Simulation summary

Crystal  Symmetry  System  Theory  Work function Φ [eV]
ScHf2N3  P-3m1  (10-10) surface, 11.0 Å film  r²SCAN  4.17
Sc2AsSb  R-3m  (11-20) surface, 5.9 Å film  r²SCAN  4.30
V2MoMn  Fm-3m  (110) surface, 10.4 Å thin film  HSE06  4.68
PdNi  -  thin film exposing the (11-20) face, ≈8 Å thick, Pd → Ru substitution at the outermost Pd sites  PBEsol  4.62
Mg3HfAu4  P4/mmm  (110) surface, 4.6 Å film  PBEsol  3.95
ordered Ta0.5Nb0.5C  P4/nmm  (100) surface, 6.3 Å thin film  r²SCAN+SOC  4.06
ScNiP  Pnma  (010) surface, 3.7 Å thin film  AM05  3.12
PdNi2P  Cmcm  (010) surface, 8.3 Å thin film  HSE03  4.72
Ti2Cr  I4/mmm  (101) surface, 11.6 Å film  r²SCAN+rVV10  3.56
CrCo  Pmma  (001) surface, 8.6 Å thin film  PBEsol  4.37
Ti5RhPd4  P4/mmm  (110) surface, 8.0 Å thin film  r²SCAN  4.15
Zr2S  P-3m1  (11-20) surface, 14.1 Å thin film  r²SCAN  3.27